* CuHg2GaTe4 (I-42m, No. 121): TM (remark: doubtful: it includes the strain energy of another functional's geometry) energy of formation -0.11 eV per atom
* ordered Sn0.2Ge0.4Si0.4 (C2/m, No. 12): LDA (remark: doubtful: it includes the strain energy of another functional's geometry) energy of formation 0.07 eV per atom
* BaMg6Ag2 (P4/mmm, No. 123): r2SCAN energy of formation -0.12 eV per atom
* ZrVSnSe6 (Cm, No. 8): rVV10 energy of formation -0.69 eV per atom
* Cd3Zn5Se4Te4 (R3m): HSE06 (remark: doubtful: it includes the strain energy of another functional's geometry) energy of formation -0.67 eV per atom
* Sr2Ag2ZrS5 (C2/m, No. 12): LDA (remark: doubtful: it includes the strain energy of another functional's geometry) energy of formation -1.45 eV per atom
* FeCo2Pt5Ni2 (P4/mmm, No. 123): HSE06 (remark: doubtful: it includes the strain energy of another functional's geometry) energy of formation -0.38 eV per atom
* WSnF5 (C2/c): PBEsol energy of formation -1.92 eV per atom
* IrCo2AgAl4 (R-3m): SevenNet-l3i5 (machine-learned potential) energy of formation -0.55 eV per atom
* TiSe2 (P63/mmc), sheet, 1 layer: r²SCAN+D3(BJ) energy of formation -1.21 eV per atom
* Au3GaSn (P21/m, No. 11): PBEsol energy of formation -0.14 eV per atom
* Ti2MoC3 (Pnma, No. 62): LDA (remark: doubtful: it includes the strain energy of another functional's geometry) energy of formation -0.66 eV per atom
* Ni6AuAg3In2 (P3m1): PBEsol energy of formation 0.10 eV per atom
* UTcC2 (Pnma): SevenNet-0 (machine-learned potential) energy of formation -0.27 eV per atom
* MgSc5Pt4 (P4/mmm, No. 123): r2SCAN energy of formation -1.09 eV per atom
* MnFe4Ni5 (P4/m, No. 83): r2SCAN energy of formation -0.11 eV per atom
* ordered MgS0.75Te0.125Se0.125 (I-42m, No. 121): r²SCAN+rVV10 energy of formation -1.55 eV per atom
* Mg4Co3RhSi2 (Amm2): HSE06 (remark: doubtful: it includes the strain energy of another functional's geometry) energy of formation -0.18 eV per atom
* MgCd2HgSe4 (I-42m): r2SCAN energy of formation -0.81 eV per atom
* Bi3AsSe3 (P21/m, No. 11): MACE-MPA-0+D3(BJ) (machine-learned potential) energy of formation -0.27 eV per atom
* SnGeS3 (P21/c): rev-vdW-DF2 energy of formation -0.50 eV per atom
* Ni10HgAu (C2/m, No. 12): AM05 (remark: doubtful: it includes the strain energy of another functional's geometry) energy of formation 0.10 eV per atom
* MgHg2Se3 (Imm2, No. 44): SevenNet-0 (machine-learned potential) energy of formation -0.53 eV per atom
* NaFeH3 (P63/mmc, No. 194): PET-OMat-S (machine-learned potential) energy of formation -0.09 eV per atom